Simulation summary

We ran r²SCAN on an In atom (bonded to 5 O; 3.60 Å from the defect) at an O vacancy holding one H (charge +1; as H on metal; the missing O was bonded to 2 Ga and 1 Zn; nearest metals Zn at 2.0 Å, Ga at 2.5 Å, Ga at 3.3 Å, In at 3.6 Å and In at 3.7 Å) in InGaZnO4 in a low-density amorphous state at 4.75 g/cm³ (remark: such values missed their lab check, which had only other elements; a learned potential made the glass; includes a lasting rearrangement of the glass) and found that its ¹¹⁵In quadrupolar coupling constant C_Q is 88 MHz and its electric field gradient asymmetry parameter is 0.61.